Computed values

Task: estimate the LAK on r2SCAN geometries result for a Ga atom (bonded to 4 O; 3.01 Å from the defect) at an O vacancy with one H 3.9 Å away (charge -1; as H on metal; the missing O was bonded to 2 Ga and 2 Zn; the metals nearest to the vacant site are Ga at 1.4 Å, Ga at 1.7 Å, Ga at 2.1 Å, Ga at 3.0 Å and Ga at 3.6 Å) in amorphous ternary oxide containing gallium and zinc in a mole ratio of 5 to 1 (remark: such values missed their lab check; a learned potential made the glass; metals trap two of the electrons).
Answer: nuclear quadrupole coupling constant C_Q of ⁷¹Ga -11.7 MHz

Task: estimate the HSE06 on r2SCAN geometries result for a Ga atom (neighbours O at 1.86, 1.87, 1.90, 1.91 and 2.22 Å; nearest metal Ga at 2.86 Å; 3.27 Å from the defect) at an O vacancy (charge +2; the missing O was bonded to 3 Ga; nearest metals Ga at 1.8 Å, Ga at 2.1 Å, Ga at 2.4 Å, Ga at 2.8 Å and Ga at 3.3 Å) in Ga2O3 with an amorphous structure (remark: such values missed their lab check; a learned potential made the glass; the structure isn't a minimum in HSE06; includes a lasting rearrangement of the glass).
Answer: nuclear quadrupole coupling constant C_Q of ⁷¹Ga 15.7 MHz and asymmetry parameter of the nuclear quadrupole interaction 0.21

Q: What does r2SCAN give for a Ga atom (bonded to 6 O; 3.62 Å from the defect) at an O vacancy (charge +2; the missing O was bonded to 3 Ga; nearest metals Ga at 1.9 Å, Ga at 1.9 Å, Ga at 2.0 Å, Ga at 3.5 Å and Ga at 3.6 Å) in amorphous ternary oxide containing indium and gallium in a mole ratio of 1 to 5 (remark: such values missed their lab check; a learned potential made the glass)?
A: The nuclear quadrupole coupling constant C_Q of ⁷¹Ga is -21.1 MHz and the asymmetry parameter of the nuclear quadrupole interaction is 0.37.

Task: estimate the HSE06 on r2SCAN geometries result for a Ga atom (bonded to 4 O; 3.59 Å from the defect) at an O vacancy (charge +2; the missing O was bonded to 2 In, 1 Ga and 1 Zn; nearest metals In at 2.3 Å, In at 2.3 Å, Ga at 2.3 Å, Zn at 2.4 Å and Ga at 3.6 Å) in amorphous In-Ga-Zn oxide (In:Ga:Zn = 3:2:1) (remark: such values missed their lab check; a learned potential made the glass; includes a lasting rearrangement of the glass; the sign means little, as η is near 1).
Answer: nuclear quadrupole coupling constant C_Q of ⁷¹Ga -16.9 MHz

Q: What does LAK on r2SCAN geometries give for a Ga atom (bonded to 4 O; 3.16 Å from the defect) at an O vacancy holding one H (charge +1; as H on metal; the missing O was bonded to 2 Ga and 1 Zn; nearest metals Ga at 1.8 Å, Zn at 2.1 Å, Ga at 2.7 Å, Ga at 3.6 Å and Ga at 3.6 Å) in amorphous ternary oxide containing gallium and zinc in a mole ratio of 2 to 1 (remark: such values missed their lab check; a learned potential made the glass; the sign means little, as η is near 1)?
A: The nuclear quadrupole coupling constant C_Q of ⁷¹Ga is -17.6 MHz.

Q: What does HSE06 on r2SCAN geometries give for a Ga atom (bonded to 5 O; 3.93 Å from the defect) at an O vacancy holding one H (charge -1; as H on metal; the missing O was bonded to 1 In, 2 Ga and 1 Zn; nearest metals Zn at 2.1 Å, In at 2.2 Å, Ga at 2.2 Å, Ga at 2.8 Å and Zn at 3.1 Å) in amorphous phase of In-Ga-Zn-O with 1:4:1 cation stoichiometry (remark: such values missed their lab check; a learned potential made the glass; it may ionize in a larger cell; metals trap two of the electrons, and in HSE06 such forms are almost never as stable as charge +1)?
A: The nuclear quadrupole coupling constant C_Q of ⁷¹Ga is -14.4 MHz.

Q: What does HSE06 on r2SCAN geometries give for a Ga atom (bonded to 4 O; 3.54 Å from the defect) at an O vacancy holding two H (charge +2; as one H on metal and a hydroxyl; the missing O was bonded to 2 In and 2 Ga; nearest metals Ga at 1.9 Å, Ga at 2.4 Å, In at 2.5 Å, In at 3.0 Å and In at 3.4 Å) in amorphous phase of In-Ga-Zn-O with 2:3:1 cation stoichiometry (remark: such values missed their lab check; a learned potential made the glass)?
A: The nuclear quadrupole coupling constant C_Q of ⁷¹Ga is -23.0 MHz.

Q: What does LAK on r2SCAN geometries give for a Ga atom (bonded to 4 O at 1.80 to 1.93 Å) in amorphous ternary oxide containing indium and gallium in a mole ratio of 1 to 2 (pristine structure from quench run 8) (remark: such values missed their lab check; a learned potential made the glass)?
A: The nuclear quadrupole coupling constant C_Q of ⁷¹Ga is 22.7 MHz.